Computed values

compound & space group & system & functional & remark & result \\
\hline
CaMgC4 & Cmmm & - & HSE12 & - & calculated minimum direct energy gap 4.106 eV \\
K5PS & #123 & - & GGA-PBEsol & - & calculated minimum direct energy gap 0.677 eV \\
Sr2CaRuSe6 & #87 & - & r²SCAN & - & electronic DOS in a window of about ±0.2 eV centered on the Fermi energy 0.225 states/eV per atom \\
B4PAsSb2 & #38 & (010) plane strained biaxially by +1.5% & GGA-PBEsol & without LO-TO splitting & highest-frequency Γ mode without LO–TO splitting 680 cm^-1 \\
KRb2InCl6 & R-3 & - & HSE & - & calculated bandgap energy 5.19 eV \\
B4P3Sb & P3m1 & +1% uniaxial strain along [1-100] & PET-OMat-S (machine-learned potential) & without LO-TO splitting & highest-frequency Γ mode without LO–TO splitting 760 cm^-1 \\
WRuIr2 & #119 & - & GGA-PBEsol & - & Debye temperature derived from elastic moduli 455.3 K \\
NbAu3 & #194 & - & r²SCAN & - & volume per atom 17.6 Å³/atom \\
2H-WTe2 & - & - & PBEsol on HSE06 bands + spin-orbit coupling & doubtful & electron mobility (directional average, 300 K) 128.9 cm²/Vs; electron mobility perpendicular to the c axis at 300 K 137.8 cm²/Vs; μe,∥c (300 K) 111.1 cm²/Vs; Tr(μh)/3 at T = 300 K 693.0 cm²/Vs; hole mobility in the ab plane at 300 K 948.0 cm²/Vs \\
PbZn4SeTe4 & #160 & - & HSE & - & formation enthalpy -0.55 eV atom⁻¹ \\
HfPtZn2 & F-43m & - & TM & - & volume per atom 15.5 Å³/atom \\
Mg2CdHgTe4 & #156 & - & r²SCAN & - & harmonic average of the effective mass of holes over crystal directions 0.240 mₑ \\